Calculated properties

At the optB86b-vdW level, a Cd(Sb) center (site 2 of 2) in CaSb (space group No. 189) (site fraction 1/18) (remark: doubtful: it includes the strain energy of another functional's geometry) shows a substitution energy E_sub of 0.85 eV. According to MS1, HfZr5GaBi2 (space group Amm2) has a V/N of 22.4 Å³/atom. According to DFT (PBEsol), Bi6O8S (space group No. 148) has a bulk modulus B of 33 GPa. At the HSE06 hybrid DFT level, TiIrCo (space group No. 194) shows a calculated energy band gap of 0.00 eV. According to PET-OMAD-S (machine-learned potential), the AgCuAu2Sn2 (010) surface (space group No. 67) (t_film = 13.3 Å) has an E_surf of 0.69 J/m². According to r2SCAN meta-GGA, an As(Se) center (site 1 of 2) in ordered CdS0.25Se0.75 (space group No. 31) (site fraction 1/12) has an a of 8.606 Å, a unit-cell parameter b of 7.376 Å, a c-axis lattice parameter of 7.036 Å, an average distance from the dopant site to its 4 nearest neighbors of 2.598 Å and a relative change in volume per atom of -0.136 %. According to r²SCAN+SOC, a Si(C) center in Ta3CN2 (space group No. 187) (x_Si = 25%) has a near-Fermi-level density of states (DOS, window half-width ≈ 0.4 eV) of 0.307 states/eV per atom. According to HISS, a (010)-cut slab of Bi5Sb7 (thickness ≈ 13 Å, indexed as {11-20} in the underlying hexagonal cell) has a calculated energy band gap of 0.36 eV. At the HSE12s level, the (001) surface of VAu8 (space group I4/mmm) (4.0 Å film) (remark: not the ground state) shows a net spin moment of 0.34 μB/atom. According to r²SCAN+SOC, a Pb(Ag) center (13-fold site) in Ag2Cu (space group No. 129) (site fraction 1/16) has a near-Fermi-level density of states (DOS, window half-width ≈ 0.4 eV) of 0.276 states/eV per atom. At the DD-RSH-CAM level, a P(O) center (site 1 of 2) in LuH2O2Cl (space group No. 62) (site fraction 1/16) (remark: doubtful) shows a calculated widest gap in the density of states around E_F of 2.992 eV. According to PET-OMat-S (machine-learned potential), Mg2Rh (space group P-62m) has an arithmetic mean of the Voigt and Reuss shear moduli of 31.31 GPa, a polycrystalline Young's modulus (Hill) of 82.95 GPa, an elastic stiffness constant C11 of 135.9 GPa, an elastic stiffness constant C12 of 63.10 GPa, an elastic stiffness constant C13 of 56.11 GPa and an elastic stiffness constant C33 of 98.79 GPa.